HfTiO4 (P4/nbm) (started as P4/nbm) was studied in GW (G₀W₀@PBE), where its calculated minimum direct band gap equals 4.838 eV.
Within DFT-PBE, B2 CuZr (remark: doubtful: the average over energy may be far from the value at the Fermi level itself, and can even change the other way) is found to have a density of states N(E) averaged over approximately EF ± 0.2 eV of 1.372 states/eV per atom.